Computed values

Formula & Symmetry & Case & Method & Result \\
\hline
4H-SiC & P63mc & Mg on Si's site next to interstitial O, 4H polytype, charge -2, C1 symmetry, local vibrational mode: the 2nd highest of 2 found about its light atoms, mostly of atoms other than the defect's O & r2SCAN meta-GGA & isotopic shift in harmonic frequency when the defect's ¹⁶O is replaced by ¹⁸O -4.0 cm-1; isotopic shift Δω in the harmonic approximation (¹³C relative to ¹²C at a site 1.41 Å from the O of the defect) -31.4 cm-1 \\
Si & - & O interstitial neighboring a C substitutional, charge 0, Cs symmetry, local vibrational mode: the 4th highest of 5 & r2SCAN meta-GGA & isotopic shift in harmonic frequency when the defect's ¹⁶O is replaced by ¹⁸O -0.8 cm-1; harmonic vibrational frequency shift on substituting ¹³C for the defect's ¹²C -9.0 cm-1 \\